| Crystal | Method | Remark | SD over samples of the activation energy for defect diffusion (charge +1, 100–400 °C) [eV] |
|---|---|---|---|
| hydrogen interstitial (H_i) in a-InGaZnO4 quenched at a rate of 3 K/ps | DD-PBE0 + transition-state theory with r2SCAN prefactors | a learned potential made the glass; the activation energy is too high, to judge by measurements | 0.20 |